Simulation summary

We ran LAK ΔSCF on r2SCAN geometries on a Ga atom (with a share of the trapped electrons; neighbours O at 1.87, 1.99, 2.00 and 2.07 Å; nearest metal Ga at 2.47 Å; 2.6 Å from the defect) at interstitial H (charge -1; as a hydroxyl; nearest metals Zn at 2.4 Å, In at 2.6 Å, Ga at 2.6 Å, Ga at 2.6 Å and Zn at 2.7 Å) in amorphous In-Ga-Zn-O (In:Ga:Zn = 1:3:6) (remark: not checked against measurements; a learned potential made the glass; metals trap two of the electrons, and in HSE06 such forms are almost never as stable as charge +1; without the cell's charged background, about 0.2 eV higher per unit of positive charge) and found that its Ga 2p core-level binding energy shift relative to the Ga average in the defect-free film is -0.37 eV.